First-principles data

r²SCAN run on HfZr3C3N (R3m) finished: maximum ρλ over the transport axes = 34.9 ×10⁻¹⁶ Ω m²
r²SCAN run on YRh2Ga3 (Cmcm) finished: maximum ρλ over the transport axes = 21.1 ×10⁻¹⁶ Ω m²
r²SCAN run on Ta2Cr2CoNi (Amm2) finished: maximum ρλ over the transport axes = 19.3 ×10⁻¹⁶ Ω m², degree of transport spin polarisation = -8 %
r²SCAN run on CaPt2Al2 (I4/mmm) finished: maximum ρλ over the transport axes = 20.5 ×10⁻¹⁶ Ω m²
r²SCAN run on Sc4Ir3Pd (P4/mmm) finished: maximum ρλ over the transport axes = 19.8 ×10⁻¹⁶ Ω m²
r²SCAN run on alpha-Ti (P63/mmc) finished: maximum ρλ over the transport axes = 12.9 ×10⁻¹⁶ Ω m²
r²SCAN run on ScCo4Sn6 (I-42m) finished: maximum ρλ over the transport axes = 29.3 ×10⁻¹⁶ Ω m², degree of transport spin polarisation = 37 %
r²SCAN run on Ca3Au4 (R-3) finished: maximum ρλ over the transport axes = 24.4 ×10⁻¹⁶ Ω m²
r²SCAN run on CaYZn4 (Immm) finished: maximum ρλ over the transport axes = 18.2 ×10⁻¹⁶ Ω m²
r²SCAN run on Sr2Mg6Zn3 (P-62m) finished: maximum ρλ over the transport axes = 17.8 ×10⁻¹⁶ Ω m²
r²SCAN run on Gd2Cu2Tl (Cmmm) finished: maximum ρλ over the transport axes = 19.4 ×10⁻¹⁶ Ω m², degree of transport spin polarisation = -10 %
r²SCAN run on RuPtAl2 (P4/mmm) finished: maximum ρλ over the transport axes = 21.3 ×10⁻¹⁶ Ω m²